Q: What does r2SCAN meta-GGA give for D019 Fe$_3$Sn?
A: The DOS at the Fermi level is 0.56 per eV per atom.